First-principles data

- Al7N2P4As (space group R3m): MACE-MPA-0 (machine-learned potential) Voigt–Reuss–Hill shear modulus 37.36 GPa, aggregate Young's modulus Y (VRH) 99.48 GPa, second-order elastic constant C11 142.4 GPa, second-order elastic constant C12 72.02 GPa, second-order elastic constant C13 64.98 GPa, second-order elastic constant C33 204.4 GPa
- ZnScSe2 (space group P4/mmm): PET-OMat-S (machine-learned potential) Voigt–Reuss–Hill shear modulus 25.61 GPa, aggregate Young's modulus Y (VRH) 68.14 GPa, second-order elastic constant C11 122.8 GPa, second-order elastic constant C12 53.12 GPa, second-order elastic constant C13 41.67 GPa, second-order elastic constant C33 92.54 GPa
- Ga3AlBAs5 (space group R3m): PET-MAD-S 1.6 (machine-learned potential) Voigt–Reuss–Hill shear modulus 47.71 GPa, aggregate Young's modulus Y (VRH) 117.6 GPa, second-order elastic constant C11 136.6 GPa, second-order elastic constant C12 41.53 GPa, second-order elastic constant C13 33.62 GPa, second-order elastic constant C33 169.3 GPa
- KBa2TaO5 (space group Immm): MACE-MPA-0 (machine-learned potential) Voigt–Reuss–Hill shear modulus 27.42 GPa, aggregate Young's modulus Y (VRH) 73.25 GPa, Poisson's ratio (Voigt–Reuss–Hill average) 0.336, v_L (polycrystal) 4.390 km s⁻¹, polycrystalline transverse sound velocity 2.183 km s⁻¹, θ_D from the mean sound velocity 276.1 K
- Zn2Cd2SSeTe2 (space group Fmm2): Stillinger-Weber (force field) Voigt–Reuss–Hill shear modulus 27.07 GPa, aggregate Young's modulus Y (VRH) 70.50 GPa, highest zone-center phonon frequency of the computed cell 402.6 cm^-1, alloy formation enthalpy from the I-42m parent compounds Cd4SSeTe2 and Zn4SSeTe2 11.58 meV/atom, Poisson's ratio (Voigt–Reuss–Hill average) 0.302, v_L (polycrystal) 4.164 km s⁻¹
- BeZnSi2P4 (space group I-4): PET-MAD-S 1.6 (machine-learned potential) Voigt–Reuss–Hill shear modulus 61.15 GPa, aggregate Young's modulus Y (VRH) 149.0 GPa, second-order elastic constant C11 143.6 GPa, second-order elastic constant C12 58.78 GPa, second-order elastic constant C13 60.22 GPa, second-order elastic constant C33 146.9 GPa
- platinum silicide (space group P4/nmm): PET-OMAD-S (machine-learned potential) Voigt–Reuss–Hill shear modulus 70.12 GPa, aggregate Young's modulus Y (VRH) 187.8 GPa, second-order elastic constant C11 226.3 GPa, second-order elastic constant C12 179.3 GPa, second-order elastic constant C13 143.7 GPa, second-order elastic constant C33 397.4 GPa
- In2Ga3P3As2 (space group R3m): MACE-MPA-0 (machine-learned potential) Voigt–Reuss–Hill shear modulus 30.24 GPa, aggregate Young's modulus Y (VRH) 78.57 GPa, second-order elastic constant C11 109.9 GPa, second-order elastic constant C12 43.82 GPa, second-order elastic constant C13 37.86 GPa, second-order elastic constant C33 128.8 GPa
- Ba2SrIn (space group P4mm): PET-OMAD-S (machine-learned potential) Voigt–Reuss–Hill shear modulus 8.54 GPa, aggregate Young's modulus Y (VRH) 20.87 GPa, second-order elastic constant C11 25.09 GPa, second-order elastic constant C12 6.34 GPa, second-order elastic constant C13 9.47 GPa, second-order elastic constant C33 14.46 GPa
- strontium hexafluorotitanate (space group Fm-3m): PET-MAD-S 1.6 (machine-learned potential) Voigt–Reuss–Hill shear modulus 16.95 GPa, aggregate Young's modulus Y (VRH) 46.25 GPa, second-order elastic constant C11 143.1 GPa, second-order elastic constant C12 13.56 GPa, second-order elastic constant C44 3.62 GPa, Poisson's ratio (Voigt–Reuss–Hill average) 0.364
- Nb5Ag (space group P4/mmm): PET-OMat-S (machine-learned potential) Voigt–Reuss–Hill shear modulus 28.32 GPa, aggregate Young's modulus Y (VRH) 79.96 GPa, second-order elastic constant C11 206.7 GPa, second-order elastic constant C12 140.4 GPa, second-order elastic constant C13 122.8 GPa, second-order elastic constant C33 182.6 GPa
- KGaGe (space group P63/mmc): DFT-PBEsol Voigt–Reuss–Hill shear modulus 24.00 GPa, aggregate Young's modulus Y (VRH) 57.81 GPa, second-order elastic constant C11 108.7 GPa, second-order elastic constant C12 27.78 GPa, second-order elastic constant C13 4.81 GPa
- K2ZnGeCl6 (space group R3): DFT-PBEsol Voigt–Reuss–Hill shear modulus 2.89 GPa, aggregate Young's modulus Y (VRH) 7.38 GPa, second-order elastic constant C11 14.65 GPa, second-order elastic constant C12 6.17 GPa, second-order elastic constant C13 3.36 GPa, second-order elastic constant C33 4.67 GPa
- TiTaWAl (space group F-43m): DFT-HSE06 Voigt–Reuss–Hill shear modulus 79.05 GPa, aggregate Young's modulus Y (VRH) 208.9 GPa, second-order elastic constant C11 257.2 GPa, second-order elastic constant C12 163.7 GPa, second-order elastic constant C44 112.4 GPa, Poisson's ratio (Voigt–Reuss–Hill average) 0.321
- Na2Sb2STe2Se (space group P1): PET-OMAD-S (machine-learned potential) Voigt–Reuss–Hill shear modulus 11.39 GPa, aggregate Young's modulus Y (VRH) 28.97 GPa, Poisson's ratio (Voigt–Reuss–Hill average) 0.272, v_L (polycrystal) 2.778 km s⁻¹, polycrystalline transverse sound velocity 1.554 km s⁻¹, θ_D from the mean sound velocity 167.9 K
- Hf4InAl (space group P-6m2): PET-OMat-S (machine-learned potential) Voigt–Reuss–Hill shear modulus 51.93 GPa, aggregate Young's modulus Y (VRH) 133.9 GPa, second-order elastic constant C11 181.8 GPa, second-order elastic constant C12 101.5 GPa, second-order elastic constant C13 42.25 GPa, second-order elastic constant C33 218.0 GPa